DFT results

complex formation equilibrium NH$_{2}$OH + [Co(NH$_{2}$OH)$_{2}$(H$_{2}$O)$_{4}$]²⁺ ⇌ [Co(NH$_{2}$OH)$_{3}$(H$_{2}$O)$_{3}$]²⁺ + H$_{2}$O in aqueous medium, ligand, in any protonation state: hydroxylamine by ωB97M-V/SMD//B3LYP-D4 with no outer waters (remark: this method missed its lab check; the method's mean absolute error on like measurements is 9.3 log units) → log₁₀ K$_{bind}$ (25 °C) 1.8, standard free energy of reaction (ΔG°_r, 25 °C) -10.4 kJ/mol
wz-GaN alloyed with As at an anion fraction of 2.08%, unstrained Ga$_{48}$N$_{47}$As supercell by r2SCAN+rVV10 → mean interatomic distance from As to its bonded neighbors 2.255 angstrom
uncovered (0001) face of ruthenium, band of the antisymmetric C-H stretch of CH3 bonded to C (4 modes per cell) at the reacting site after the step ZnEt2 → ZnEt* + Et*, 1.0 nm² supercell by r2SCAN+rVV10 (remark: not checked against measurements; the product may have lower forms) → IR intensity per cell with the field normal to the surface 24 km/mol
argutite (GeO$_{2}$), Co substitutional on Ge (Co$_\text{Ge}$), charge -2, spin 3/2, about D2h symmetry, nucleus: Ge with 6 O at 1.81 to 1.93 Å, 2.84 Å from the atom with the most spin, mean of 2 alike by r2SCAN on HSE06 geometries → ⁷³Ge quadrupolar coupling constant -29.8 MHz, N↑ − N↓ in the atom's Voronoi cell -0.002 electrons
(101) surface of α-cristobalite SiO$_{2}$ with 4.9 Q³ silanols/nm², band of the Hf-O stretch of O bonded to Hf and La (mixed with the Si-O stretch of OH bonded to Hf and Si; one mode per cell) at the reacting site after the step La-O-H* + HfCl4 → La-O-HfCl3* + HCl (earlier: LaCp3 binds at O-H and loses Cp as CpH, then H2O replaces the grafted group's Cp with OH, releasing CpH (twice)), 1.6 nm² supercell by r2SCAN+rVV10 (remark: such values missed their lab check in r2SCAN+rVV10; the product may have lower forms) → ν̃_harm 805 1/cm
wurtzite AlN (P6$_{3}$mc, hexagonal), Au substitutional on Al (Au$_\text{Al}$), charge 0, spin 1, about C1 symmetry, nucleus: Al with 4 N at 1.87 to 1.90 Å, 3.14 Å from the atom with the most spin by DD-PBE0 on HSE06 geometries → ²⁷Al quadrupolar coupling constant 3.10 MHz, N↑ − N↓ in the atom's Voronoi cell 0.001 electrons
antiferrodistortive SrTiO$_{3}$, Pt substitutional on Ti (Pt$_\text{Ti}$), μ$_{tot}$(q = 0) = 0 μB, μ$_{tot}$(q = -1) = 1 μB by HSE06 (remark: depends on the cell's size; may include a distortion of the host itself; such energies were too low in their lab check) → optical ionization energy (vertical) for electron detrapping from charge -1 1.51 eV, vertical emission energy for radiative hole capture at charge state -1 1.84 eV
cubic InP (F$\bar{4}$3m, cubic), Ge substitutional on P (Ge$_\text{P}$), μ$_{tot}$(q = 0) = 1 μB, μ$_{tot}$(q = -1) = 0 μB by r²SCAN (remark: such values missed their lab check) → effective vibrational energy ħΩ of the charge 0 state along the 0/-1 configuration coordinate 11 meV, E$_{rel}$ (q = -1, from the q = 0 geometry) 0.10 eV, Huang-Rhys parameter for charge state -1, from the relaxed geometry of charge state 0 5.2, effective vibrational energy ħΩ of the charge -1 state along the 0/-1 configuration coordinate 16 meV, emission linewidth at 0 K for electron capture by the 0 charge state 0.12 eV